Calculated properties

triclinic As2OS2 in P1, nanosheet, 1 layer thick by HSE06+D3 => calculated Eg 2.83 eV
RbO3 in P21/c by r2SCAN (remark: doubtful: it includes the strain energy of another functional's geometry) => formation energy per atom -0.61 eV per atom
tetragonal Pd5Sc4Zr in P4/mmm by HSE06 => calculated Eg 0.00 eV
tetragonal Ag8Rh in I4/mmm, (001)-oriented surface, 4.1-Å-thick slab by PET-OMAD-S (machine-learned potential) => surface formation energy 1.28 J/m2
Au, (10-10)-oriented surface, 11.1-Å-thick slab by TM (remark: doubtful) => N(E) within ~0.2 eV of EF 0.286 states/eV per atom
SnSi7 in Pmm2, As substituting for Si (site 4 of 7), 1 in 28 by LAK (remark: doubtful: it includes the strain energy of another functional's geometry) => ΔE_sub 0.67 eV
cubic Au12Cu3Zn in Im-3m by PET-OMat-S (machine-learned potential) => Hill shear modulus 22.45 GPa, Young's modulus (Voigt–Reuss–Hill average) 63.80 GPa, highest Γ-point phonon frequency of the simulation cell 147.8 cm-1, energy relative to the composition-weighted average of Au3Cu and Au3Zn in their Pm-3m forms -1.936 meV per atom, polycrystalline Poisson's ratio ν (Hill average) 0.421, vL (polycrystal) 3.173 km s⁻¹
tetragonal Cr2LaP2 in I4/mmm by r2SCAN+SOC => net magnetic moment μ 0.65 Bohr magnetons per atom
triclinic O16Ti5V3 in P1 by PBEsol => atomic volume 10.4 Å^3/atom
ilmenite NiO3Ti, Bi atom occupying a Ti lattice site (Bi_{Ti}), Bi doping level: 12.5% by PBEsol+DMFT (remark: not the ground state) => long-time d-shell moment in the paramagnet (maximum over sites) 1.837 μB, largest equal-time local magnetic moment of any d shell 1.884 μB
hexagonal CHf2Mg in P63/mmc, neutral vacant Mg site (Va_{Mg}), simulation box of 32 atoms by HSE12 => N(E) within ~0.4 eV of EF 0.405 states/eV per atom
FrAgSnCl6 in P312 by HISS => Hill shear modulus 4.12 GPa, Young's modulus (Voigt–Reuss–Hill average) 11.20 GPa, elastic stiffness c11 21.92 GPa, elastic stiffness c12 13.96 GPa, elastic stiffness c13 8.71 GPa, elastic stiffness c33 15.87 GPa
orthorhombic CdHg2Se2Te in Cmc21, (100)-oriented surface, 6.6-Å-thick slab by vdW-DF2 => ionization potential (IP) 5.81 eV
monoclinic GaLa3Si in P21/m, (010)-oriented surface, 9.7-Å-thick slab by HSE06 => vacuum work function 3.15 eV
cubic AgScZn2 in Fm-3m, Lu atom occupying a Sc lattice site (Lu_{Sc}), substitution level 1/8 by r2SCAN => N(E) within ~0.4 eV of EF 0.353 states/eV per atom
cubic MgS2 in Pa-3, (001)-oriented surface, 9.1-Å-thick slab by mTASK => EA 2.07 eV